First-principles data

Within optB88-vdW, the (11-20) surface of NiTe (R3m) (10.3 Å film) is found to have a work function φ of 4.70 eV.
Within PBEsol+SOC, tetragonal MnFe2Ni (110) (No. 99) (slab thickness = 3.4 Å) is found to have a work function φ of 4.59 eV.
Within hybrid DFT (HSE06), a (110)-oriented film of NbNi2Sn (ca. 11 Å thick, outermost tin exchanged for lead) is found to have a work function φ of 4.48 eV.
hexagonal Mn2Ge (10-10) (No. 194) (slab thickness = 14.2 Å) was studied in DFT (LDA), where its work function φ equals 4.62 eV.